First-principles data

Compound & Space group & Theory & Calculated bandgap [eV] \\
\hline
MnNi7 & Fm-3m & r²SCAN & 0.0 \\
Cu2CmO4 & I4_1/a & HSE & 1.8 \\
FeAsO4 & P-1 & r2SCAN+U & 3.1 \\
Co3Al2Si3O12 & Ia-3d & HSE & 5.0 \\
Ba2CmTiO6 & Fm-3m & r²SCAN & 0.0 \\
Sc8CO3N4 & R-3m & HSE & 0.0 \\
NaTlSrF6 & P-31c & r²SCAN & 4.5 \\
YNb(PO4)2(SO4) & Cc & HSE & 4.0 \\